Calculated properties

Task: estimate the r2SCAN result for vanadium digermanide (Fddd).
Answer: V magnetic moment 0.80 μ_B and Ge magnetic moment -0.04 μ_B

Q: What does r2SCAN give for YScGa (P-62m)?
A: The Y magnetic moment is 0.23 μ_B and the Sc magnetic moment is 0.35 μ_B.

Q: What does r2SCAN give for Y3Co11B4 (P6/mmm)?
A: The B magnetic moment is -0.03 μ_B.

Q: What does r²SCAN+rVV10 give for ordered Rb0.5K1.5PtAs (Pm)?
A: The Pt magnetic moment is 0.14 μ_B.

Q: What does r2SCAN give for Ca2PdScO6 (P2_1/c)?
A: The Pd magnetic moment is 0.28 μ_B.

Q: What does r²SCAN+U give for CsCr2ZrO8 (P-3m1)?
A: The Cr magnetic moment is 0.43 μ_B and the Zr magnetic moment is 0.05 μ_B.

Task: estimate the r2SCAN result for Ag3PtCl2F6 (C2/m).
Answer: Cl magnetic moment 0.06 μ_B

Q: What does r²SCAN+U give for tavorite vanadium fluorophosphate?
A: The V magnetic moment is 0.82 μ_B.

Task: estimate the r2SCAN result for Zr3FeIr2 (Cmmm).
Answer: Fe magnetic moment 2.03 μ_B

Q: What does r2SCAN give for Co2NiGa2 (Cmcm)?
A: The Ni magnetic moment is 0.19 μ_B.

Q: What does r²SCAN+U+rVV10 give for K2AgMnCl6 (C2/m)?
A: The Ag magnetic moment is -0.22 μ_B and the Mn magnetic moment is 4.15 μ_B.

Task: estimate the r2SCAN result for Ti2RhAu6 (C2/m).
Answer: Ti magnetic moment 0.05 μ_B

Q: What does r2SCAN give for CrAsS (Pca2_1)?
A: The Cr magnetic moment is 2.85 μ_B, the As magnetic moment is -0.11 μ_B and the S magnetic moment is -0.06 μ_B.

Q: What does r²SCAN+U give for GaPuF6 (Fm-3m)?
A: The Pu magnetic moment is 4.40 μ_B.

Task: estimate the r2SCAN result for Na3Zn2O4 (Pnnm).
Answer: Zn magnetic moment 0.04 μ_B

Task: estimate the r²SCAN+U+rVV10 result for K2MoI4Cl2 (C2/m).
Answer: Mo magnetic moment 1.53 μ_B

Q: What does r²SCAN+U give for Ca2WMoO6 (C2/m)?
A: The W magnetic moment is -0.37 μ_B and the Mo magnetic moment is 1.64 μ_B.

Q: What does r2SCAN give for CaScMg2 (P4/mmm)?
A: The Sc magnetic moment is 0.19 μ_B.

Q: What does r2SCAN give for PdRhIrO6 (P-31c)?
A: The Pd magnetic moment is -0.24 μ_B, the Rh magnetic moment is 0.35 μ_B, the Ir magnetic moment is 0.62 μ_B and the O magnetic moment is 0.15 μ_B.

Q: What does r2SCAN give for Co2Ir (P6/mmm)?
A: The Co magnetic moment is 2.09 μ_B and the Ir magnetic moment is 0.76 μ_B.

Task: estimate the r2SCAN result for Cu2Cr3AsS8 (R-3m).
Answer: Cu magnetic moment -0.12 μ_B and Cr magnetic moment 2.66 μ_B

Q: What does r²SCAN+rVV10 give for HgUBr3 (R-3)?
A: The U magnetic moment is 2.76 μ_B.

Q: What does r²SCAN+U+rVV10 give for K4NiBr6 (R-3c)?
A: The Ni magnetic moment is 1.66 μ_B and the Br magnetic moment is 0.04 μ_B.

Task: estimate the r²SCAN+rVV10 result for Eu2YbAsCl3 (P4/mmm).
Answer: Eu magnetic moment 6.81 μ_B, Yb magnetic moment -0.03 μ_B and As magnetic moment -0.08 μ_B